When RbGeBrCl2 (space group P21/m) is calculated with r2SCAN+rVV10, the formation energy from the elements is -1.45 eV atom⁻¹.
When Ba5Mg30P7 (space group P4/mmm) is calculated with PBEsol, the formation energy from the elements is -0.36 eV atom⁻¹.
We ran r2SCAN+rVV10 on WOSCl2 (space group Imm2) and found that its formation energy from the elements is -1.28 eV atom⁻¹.
We ran r2SCAN on Li2Hg (space group P6/mmm) and found that its formation energy from the elements is -0.28 eV atom⁻¹.
When LiCuAl2Si (space group P3m1) is calculated with r2SCAN, the formation energy from the elements is 0.01 eV atom⁻¹.
We ran r2SCAN+rVV10 on Y3HgInCl12 (space group Cm) and found that its formation energy from the elements is -2.19 eV atom⁻¹.
We ran r2SCAN+rVV10 on RbLiPb2Te3 (space group R3m) and found that its formation energy from the elements is -0.79 eV atom⁻¹.
When KAg(CN)2 (P-31c) is measured, the formation enthalpy is -16.3 kJ/mol (298.15 K). We ran HSE06 on KAg(CN)2 (space group P-31c) and found that its formation energy from the elements is -0.01 eV atom⁻¹.
We ran r2SCAN on 6H-barium germanate (space group P6_3/mmc) and found that its formation energy from the elements is -2.38 eV atom⁻¹.
When LiSrGa3 (space group R-3m) is calculated with r2SCAN, the formation energy from the elements is -0.51 eV atom⁻¹.
We ran HSE06 on KSr2Ta3O10 (space group Amm2) and found that its formation energy from the elements is -3.01 eV atom⁻¹.
When HgBO2 (space group C2) is calculated with HSE06, the formation energy from the elements is -1.65 eV atom⁻¹.
We ran r2SCAN on Nb (space group Im-3m) and found that its formation energy from the elements is 0.00 eV atom⁻¹.
We ran r2SCAN on Ca3SbH(BH4)2 (space group P2_1) and found that its formation energy from the elements is -0.55 eV atom⁻¹.
We ran r2SCAN+rVV10 on Ba2ZrTiO6 (space group Fm-3m) and found that its formation energy from the elements is -3.58 eV atom⁻¹.
When ZnBeGe2O6 (space group C222) is calculated with r2SCAN, the formation energy from the elements is -1.94 eV atom⁻¹.
When Rb2NiS2 (space group Immm) is calculated with r2SCAN+rVV10, the formation energy from the elements is -1.01 eV atom⁻¹.
When NH2Cl (space group P2_1) is calculated with r2SCAN+D4, the formation energy from the elements is -0.12 eV atom⁻¹.
When CaLa3Si8 (space group P-4m2) is calculated with r2SCAN+rVV10, the formation energy from the elements is -0.65 eV atom⁻¹.
We ran r2SCAN on Zr2VO5(PO4) (space group C2/m) and found that its formation energy from the elements is -3.07 eV atom⁻¹.
We ran r2SCAN+rVV10 on CsCuCl2 (space group I-4m2) and found that its formation energy from the elements is -1.47 eV atom⁻¹.
When NaRh2AgBi2 (space group P-3m1) is calculated with r2SCAN+rVV10, the formation energy from the elements is -0.15 eV atom⁻¹.
When Mg(ClO2)2 (space group C2) is calculated with r2SCAN, the formation energy from the elements is -0.57 eV atom⁻¹.
When CaZrF6 (space group P21/m) is calculated with r2SCAN, the formation energy from the elements is -4.15 eV atom⁻¹.
We ran r2SCAN on Mg2NBr (space group Pmc2_1) (spin polarization neglected) and found that its formation energy from the elements is -1.08 eV atom⁻¹.
We ran r2SCAN on Os2PtBe (space group P3m1) (spin polarization neglected) and found that its formation energy from the elements is -0.15 eV atom⁻¹.
When BiAuO3 (space group P-1) is calculated with r2SCAN+D4, the formation energy from the elements is -0.70 eV atom⁻¹.
When yttrium oxybromide (space group R-3m) is calculated with r2SCAN+rVV10, the formation energy from the elements is -3.25 eV atom⁻¹.
In the lab, NaN3 (R-3m) shows a formation enthalpy of 21.7 kJ/mol (298.15 K). When sodium azide (space group P-6m2) is calculated with r2SCAN, the formation energy from the elements is -0.10 eV atom⁻¹.
When TlBi(IO3)4 (space group Cc) is calculated with r2SCAN+rVV10, the formation energy from the elements is -0.58 eV atom⁻¹.
We ran PBEsol on ScCl2 (space group P-3m1) and found that its formation energy from the elements is -2.01 eV atom⁻¹.
When HfTiCCl2 (space group P2_1/m) is calculated with PBEsol, the formation energy from the elements is -1.52 eV atom⁻¹.